Calculated properties

- amorphous GeSe2, one N2 molecule, at one cell's lowest site, centred 3.61 Å from the nearest atom of the undisturbed glass, closest contact N to Se 3.53 Å: rev-vdW-DF2 on r2SCAN+rVV10 geometries (remark: not checked against measurements; a learned potential made the glass) solution energy (relative to the free gas, negative if bound) -0.23 eV
- (101) face of alpha-cristobalite SiO2 carrying 4.9 hydroxyls per square nanometre as single silanols, C atom (in a molecule with no bond to the surface; bonded to 3 H and C; one of 2 alike) of intact adsorbed Et2S, adsorption density 0.61 nm⁻²: r2SCAN ΔSCF on r2SCAN+rVV10 geometries (remark: not checked against measurements) core-level C 1s binding-energy shift (relative to C bonded to 3 H and C in gaseous Et2S) -0.44 eV, initial-state part of the C 1s shift (relative to C bonded to 3 H and C in gaseous Et2S) 0.20 eV, final-state (screening) part of the C 1s shift (relative to C bonded to 3 H and C in gaseous Et2S) -0.64 eV
- wurtzite ZnO (space group P63mc), P on O's site, net spin 0 μB at charge +7 and 1 μB at charge +6: r²SCAN (remark: it has rearranged away from the named sites; the same atoms are lower as another defect; an unsure charge correction; one charge would lose its carrier to a band) ΔQ in the one-dimensional configuration coordinate diagram (+7/+6) 9.27 amu^½ Å, maximum atomic displacement between charge states +7 and +6 0.75 Å
- the gas-phase abstraction Ti(CH3)Cl3 + NH2 → Ti(CH2)Cl3 + NH3: CCSD(T)//ωB97X-D3(BJ) (remark: the same calculation in ωB97M-V missed its lab check on activation energies; its basis overbinds saddles with such heavy atoms, so the barrier is probably too low) activation enthalpy at 298 K relative to the separated reactants on the doublet surface 28.7 kJ mol⁻¹
- substitutional hydrogen on an oxygen site (H_O) in amorphous SnO2, mean value over the sites: r²SCAN (remark: a learned potential made the glass; not checked against measurements; in r2SCAN it would probably ionise first at some sites) easiest single-hop barrier for conversion of metal-bound hydrogen to hydroxyl, charge state +1 0.86 eV, lowest saddle-point energy relative to the initial site for one H hop between metals, q = +1 1.54 eV
- the reaction Al(iPr-amd)(C2H5)2* → Al(iPr-amd)(C2H5)* + C2H5* on Al/Cu-terminated θ-CuAl2(101), iPr-amd: N,N'-diisopropylacetamidinate: RPBE//rev-vdW-DF2 (remark: the reactant is unbound in this method, so this means little) activation barrier relative to the adsorbed reactant 0.43 eV
- Al2O3/GaN(0001) interface, Al atom (bonded to 1 H at 1.62 Å and 4 O at 1.86 to 1.91 Å; bonded to the added H; 4.3 Å into the amorphous Al2O3 from the interface at the Ga face (0001) of GaN) at interstitial H (charge -1; 5.2 Å into the amorphous Al2O3 from the interface at the Ga face (0001) of GaN) in a stack: r2SCAN ΔSCF on HSE06 geometries (remark: atoms' shifts narrowly missed their lab check; one small model of the interface; the glass has partly ordered; atoms move off their sites; the frozen core made Al's shifts 12% off in test molecules) Al 2p BE shift vs. the same atom without the defect -1.04 eV
- amorphous In-Ga-Zn oxide (In:Ga:Zn = 3:1:1), O atom (bonded to 2 In and 2 Zn; 2.96 Å from the defect) at an O vacancy (charge 0; the missing O was bonded to 3 In and 1 Zn; nearest metals In at 2.0 Å, In at 2.1 Å, Zn at 2.5 Å, In at 2.7 Å and Zn at 2.9 Å): r²SCAN (remark: not checked against measurements; a learned potential made the glass; it may ionize in a larger cell; with the core hole its sign may differ) O 1s binding energy shift without final-state effects, relative to the O average in the defect-free film 0.04 eV, O 1s binding energy shift without final-state effects, relative to the same atom in the absence of the defect 0.12 eV